DFT results

Task: estimate the r²SCAN on r²SCAN+rVV10 geometries result for an F atom (bonded to Si of the surface) of reacted BF3 (split into BF2 (on O) and F (on Si)) on dried a-SiO₂ with strained, exposed Si atoms and 1.4 free OH groups per nm² (0.69 nm⁻² coverage) (remark: one small patch, and a learned potential made the glass; the surface is metastable, as it has a lower form; other products may be lower).
Answer: Bader charge of F (ground state) -0.84 e, Bader charge of F (with the core hole, counting its charge) 0.01 e and adsorbate's gain of Bader electrons with the core hole (which overstates the charge transfer) 0.15

Task: estimate the r²SCAN on r²SCAN+rVV10 geometries result for an F atom (bonded to Xe; accepting an H bond from O) of intact adsorbed XeF2 on a-HfO₂ with OH coverage of 6.7 nm⁻² (0.84 nm⁻² coverage) (remark: one small patch, and a learned potential made the glass; at best metastable, as a reacted form is lower; less sure, as electrons probably drifted into a level that the hole pulls down).
Answer: Bader charge of F (with the core hole, counting its charge) 0.01 e and adsorbate's gain of Bader electrons with the core hole (which overstates the charge transfer) 0.48